DFT results

monoclinic Li5PCl2 [P2/m, monoclinic] | MACE-MPA-0 (machine-learned potential) | bulk modulus B0 27 GPa
trigonal Ti2NbCN2 [P-3m1, trigonal] | PET-OMat-S (machine-learned potential) | bulk modulus B0 263 GPa
Bi2SSeTe [R3m] | DFT (LDA) | bulk modulus B0 44 GPa
monoclinic GaAl5P2As4 [Cm, monoclinic] | DFT-PBE | bulk modulus B0 71 GPa
cubic BaPbAlTaO6 [F-43m, cubic] | revPBE | bulk modulus B0 157 GPa
monoclinic CoNi2 [C2/m, monoclinic] | MEAM (force field) | bulk modulus B0 208 GPa
rhombohedral ordered In1.5Ga0.5S3 [R3, rhombohedral] | DFT-PBE | bulk modulus B0 73 GPa
rhombohedral Li4Ag2PbBi [R3m, rhombohedral] | DFT-PBEsol | bulk modulus B0 46 GPa